| Compound | Space group | System | Functional | Remark | Result |
|---|---|---|---|---|---|
| the gas-phase protolysis Ti(CH3O)I3 + CH3OH → Ti(CH3O)2I2 + HI | - | - | ωB97X-D3(BJ) | - | reaction entropy at 298 K and 1 bar -1.6 J/(mol K); zero-point contribution to the reaction enthalpy -12.7 kJ/mol |
| polar orthorhombic hafnium dioxide | Pca2$_{1}$, #29 | substitutional Ta impurity at the Hf site complexed with a substitutional Sc impurity at the Hf site (TaHf–ScHf), charge -1, spin 1/2, about C1 symmetry, nucleus: Hf with 7 O at 2.01 to 2.25 Å, 3.9 Å from the atom with the most spin | r²SCAN on HSE06 geometries | the electron may be partly the host's own | net spin on the atom (in its Voronoi cell) 0.007 electrons |
| diamond (carbon) | - | Sb-vacancy complex (VC–SbC), lowest-energy structure on the migration pathway | DFT (PBEsol) | depends on the cell's size; the same calculation in r2SCAN missed its lab check | lowest principal value of the elastic dipole (positive if it expands the crystal) (charge -1, Fermi level at the valence band top) -2.4 eV; middle principal value of the elastic dipole (positive if it expands the crystal) (charge -1, Fermi level at the valence band top) 46.2 eV; highest principal value of the elastic dipole (positive if it expands the crystal) (charge -1, Fermi level at the valence band top) 46.2 eV |
| reaction Ir(cod)(Cp)* → Ir(cyclo[CCH2CH2CHCHCH2CH2CH])(Cp)* + H* on Ir(211) precovered with 7.7 CO per nm² | - | 1.82 nm² cell, cod: 1,5-cyclooctadiene | rev-vdW-DF2 | this method missed its lab check on clean surfaces' barriers; the clean surface was searched harder than the layer; it binds differently on the clean surface | energy of the transition state less that on the clean surface, both relative to the gas 1.97 eV |
| non-crystalline In–Ga–Zn oxide with [In]:[Ga]:[Zn] = 3:2:1 | - | O atom (bonded to 3 In and 1 Zn; to 3 In and 2 Zn without the defect; 2.22 Å from the defect) at an O vacancy holding one H (charge -1; as H on metal; the missing O was bonded to 2 In, 1 Ga and 1 Zn; nearest metals Ga at 1.9 Å, Zn at 2.1 Å, In at 2.2 Å, In at 2.4 Å and In at 3.6 Å) | HSE06 on r²SCAN geometries | such values missed their lab check; a learned potential made the glass; it may ionize in a larger cell; metals trap two of the electrons, and in HSE06 such forms are almost never as stable as charge +1 | quadrupole coupling C_Q of ¹⁷O -3.50 MHz |
| reaction SiH3Cl* → SiH3* + Cl* on Si-terminated MnP-type RhSi(011) (axes b < a < c) precovered with 4.4 CH2CHCH2 per nm² | - | surface cell area 1.58 nm² | RPBE//rev-vdW-DF2 | the layer rearranges into a higher form than its reference, and a lower one may exist; the path may rise further; only an estimate, as no saddle converged | reverse activation barrier from the separately adsorbed products 1.10 eV; energy of the transition state relative to the gas-phase reactant 2.25 eV |
| clean Ag(111) | - | band of the symmetric C-H stretch of CH3 bonded to N (2 modes per cell) at the reacting site after the step SiMe3(NMe2) → SiMe3* + NMe2*, cell area 1.2 nm² | DFT (PBEsol) | such values missed their lab check in r2SCAN+rVV10; the product may have lower forms | harmonic wavenumber (intensity-weighted mean) 2828 cm-1 |
| non-crystalline In–Ga–Zn oxide with [In]:[Ga]:[Zn] = 1:4:1 | - | In atom (bonded to 5 O; 3.61 Å from the defect) at an O vacancy holding one H (charge +1; as H on metal; the missing O was bonded to 2 Ga; nearest metals Ga at 1.8 Å, Ga at 2.4 Å, Zn at 2.7 Å, Ga at 2.9 Å and Zn at 3.0 Å) | r2SCAN meta-GGA | such values missed their lab check, which had only other elements; a learned potential made the glass | quadrupole coupling C_Q of ¹¹⁵In 137 MHz; field-gradient asymmetry η 0.70 |
| bare wurtzite ZnO(10-10) | - | recoil ejection of Zn from the surface, kick along the outward normal to the Zn atom, which has 3 Zn-O bonds to the surface and lies 0.34 Å below the highest atom, 1.34 nm² cell at 0 K, one trajectory after a recoil of 9.847 eV | r²SCAN molecular dynamics | - | magnetic moment within the Zn's atomic spheres (at 9.73 fs) 0.00 μB; magnetic moment within the Zn's atomic spheres (at 20.5 fs) 0.00 μB; magnetic moment within the Zn's atomic spheres (at 32.82 fs) 0.00 μB; magnetic moment within the Zn's atomic spheres (at 45.03 fs) 0.30 μB; magnetic moment within the Zn's atomic spheres (at 62.19 fs) 0.32 μB; magnetic moment within the Zn's atomic spheres (at 83.18 fs) 0.27 μB |
| gaseous GeHBr3 | - | name: tribromogermane | binary-encounter-Bethe (BEB) theory on G0W0 levels//ωB97X-D3(BJ) | not checked against measurements | electron-impact ionization rate coefficient (Maxwellian electrons, kT = 2 eV) 4.5e-16 m³/s; electron-impact ionization rate coefficient (Maxwellian electrons, kT = 3 eV) 4e-15 m³/s; electron-impact ionization rate coefficient (Maxwellian electrons, kT = 5 eV) 2.6e-14 m³/s; electron-impact ionization rate coefficient (Maxwellian electrons, kT = 10 eV) 1.3e-13 m³/s |
| reaction Ru(Me-amd)2* → Ru(CH3NC(CH3)NCH2)(Me-amd)* + H* on Ru(10-15) | - | Me-amd: N,N'-dimethylacetamidinate | rev-vdW-DF2 | the barrier may be far too high, as the path may not begin at the reactant's lowest pose | C-H distance in the transition state (breaking bond) 1.42 Å; magnitude of the transition state's imaginary frequency (rigid slab) 917 cm-1; net Bader charge on the adsorbate in the transition state -0.77 e; zero-point correction to the forward barrier -0.16 eV |
| pristine GaN (10$\bar{1}$0) facet | - | Ti atom (bonded to 4 Cl, and to 2 N of the surface) of intact adsorbed TiCl4, adsorbate coverage of 1.01 per nm² | r²SCAN ΔSCF on r²SCAN+rVV10 geometries | its lab check passed, but had no case like this; partly dissociated, with a bond stretched by over 18%; its calibration, in a metal, may not carry over; less sure, as electrons probably drifted into a level that the hole pulls down; less sure for a transition metal in a compound | core-level Ti 2p3/2 binding energy (from the vacuum level of the adsorbate-free surface, calibrated to one measured line) 461.98 eV |